DFT results

| Compound | Functional | Remark | Result |
|---|---|---|---|
| In0.6875Al0.25Ga0.0625As/InP heterojunction, strained to InP (001) | HSE06 with spin–orbit coupling | - | conduction band step from the first layer to the second layer 0.124 eV; valence band step from the second layer to the first layer 0.349 eV; calculated bandgap of the first layer 0.911 eV; calculated bandgap of the second layer 1.384 eV |
| β-Al0.5In0.25Ga1.25O3/β-AlGaO3 heterojunction, strained to β-Ga2O3 (−201) | a dielectric-dependent hybrid with spin–orbit coupling | - | conduction band step from the first layer to the second layer 0.522 eV; calculated bandgap of the first layer 5.183 eV; calculated bandgap of the second layer 6.054 eV |
| Mg0.6875Hg0.3125Se/MgS0.1875Se0.5625Te0.25 heterojunction, strained to InP (110) | HSE06 with spin–orbit coupling | - | conduction band step from the first layer to the second layer 1.045 eV; valence band step from the second layer to the first layer -0.002 eV; calculated bandgap of the first layer 1.898 eV; calculated bandgap of the second layer 2.942 eV |
| Hg0.375Cd0.625S0.3125Se0.6875/In0.0625Al0.9375P0.125Sb0.875 heterojunction, strained to AlAs0.0625Sb0.9375 (110) | HSE06 with spin–orbit coupling | this method failed a lab check: barrier for electrons | conduction band step from the first layer to the second layer 1.478 eV |
| In0.625Ga0.375As0.0625P0.9375/AlAs heterojunction, strained to AlAs (001) | HSE06 with spin–orbit coupling | - | conduction band step from the first layer to the second layer 0.158 eV; valence band step from the second layer to the first layer 0.171 eV; calculated bandgap of the first layer 1.663 eV; calculated bandgap of the second layer 1.992 eV |
| Hg0.1875Cd0.8125Se0.125Te0.875/MgTe on CdTe(001) | HSE06 with spin–orbit coupling | - | conduction band step from the first layer to the second layer 1.410 eV; valence band step from the second layer to the first layer 0.716 eV; calculated bandgap of the first layer 0.808 eV; calculated bandgap of the second layer 2.935 eV |
| In0.4375Al0.4375Ga0.125As/InP heterojunction, strained to InP (001) | HSE06 with spin–orbit coupling | - | conduction band step from the first layer to the second layer -0.147 eV; valence band step from the second layer to the first layer 0.238 eV; calculated bandgap of the first layer 1.293 eV; calculated bandgap of the second layer 1.384 eV |
| β-AlGa0.5In0.5O3/β-Ga2O3 heterojunction, strained to β-Ga2O3 (001) | a dielectric-dependent hybrid with spin–orbit coupling | - | conduction band step from the first layer to the second layer -0.167 eV; calculated bandgap of the first layer 5.142 eV; calculated bandgap of the second layer 5.041 eV |
| Ge/Zn0.6875Cd0.3125S0.875Te0.125 on Ge(110) | HSE06 with spin–orbit coupling | this method failed a lab check: barrier for electrons | conduction band step from the first layer to the second layer -0.122 eV |
| AlSb0.6875As0.3125/InP0.125As0.875 heterojunction, strained to GaSb (001) | HSE06 with spin–orbit coupling | - | conduction band step from the first layer to the second layer -1.145 eV; valence band step from the second layer to the first layer 0.122 eV; calculated bandgap of the first layer 1.368 eV; calculated bandgap of the second layer 0.344 eV |
| Sn0.03125Ge0.96875/Ge0.71875Si0.28125 heterojunction, strained to Si0.25Ge0.75 (001) | HSE06 with spin–orbit coupling | - | conduction band step from the first layer to the second layer -0.022 eV; valence band step from the second layer to the first layer 0.348 eV; calculated bandgap of the first layer 0.591 eV; calculated bandgap of the second layer 0.917 eV |
| In0.3125Al0.0625Ga0.625As0.8125Sb0.1875/In0.25Al0.1875Ga0.5625As0.875Sb0.125 heterojunction, strained to InP (001) | HSE06 with spin–orbit coupling | - | conduction band step from the first layer to the second layer 0.087 eV; valence band step from the second layer to the first layer 0.083 eV; calculated bandgap of the first layer 0.639 eV; calculated bandgap of the second layer 0.810 eV |
| InP0.8125As0.1875/Al0.625In0.375As heterojunction, strained to InP (001) | HSE06 with spin–orbit coupling | - | conduction band step from the first layer to the second layer 0.495 eV; valence band step from the second layer to the first layer -0.051 eV; calculated bandgap of the first layer 1.166 eV; calculated bandgap of the second layer 1.611 eV |
| Sr0.5Ba0.5HfO3/BaZrO3 heterojunction, strained to Sr0.5Ba0.5HfO3 (001) | a dielectric-dependent hybrid with spin–orbit coupling | this method failed a lab check: barrier for electrons | conduction band step from the first layer to the second layer -0.654 eV |
| SrTiO3/AgNbO3 heterojunction, strained to SrTiO3 (001) | a dielectric-dependent hybrid with spin–orbit coupling | this method failed a lab check: barrier for electrons | conduction band step from the first layer to the second layer -0.667 eV |
| Al0.9375In0.0625As/Ga0.5625In0.4375P heterojunction, strained to GaAs (001) | HSE06 with spin–orbit coupling | - | conduction band step from the first layer to the second layer 0.050 eV; valence band step from the second layer to the first layer -0.018 eV; calculated bandgap of the first layer 1.923 eV; calculated bandgap of the second layer 1.955 eV |